DFT results

| compound | case | functional | remark | shortest adsorbate–surface N–Ga distance [angstrom] | minimum H-bond length, adsorbate N-H···O (H···acceptor distance) [angstrom] | largest change in N-H bond length on adsorption [angstrom] | largest change in nitrogen-nitrogen bond length on adsorption [angstrom] |
|---|---|---|---|---|---|---|---|
| N$_2$H$_4$/β-Ga$_2$O$_3$(010) (clean surface) | coverage 0.73 per nm², intact | r²SCAN+rVV10 | the surface is metastable, as it has a lower form | 2.08 | 2.01 | 0.024 | 0.016 |